DFT results

Q: What does HSE06 give for ZnBe3Se4 (P3m1)?
A: The complexity factor of the holes in HSE06 is 1.6, the hole mass in HSE06, in the lightest direction is 0.39 mₑ, the hole mass in HSE06, in the heaviest direction is 11.92 mₑ, the least vertical distance from the holes' band to the next, near its edge, in HSE06 is 0.22 eV, the assured complexity factor of the holes in HSE06 is 1.6 and the assured density-of-states mass of the holes in HSE06 is 0.80 mₑ.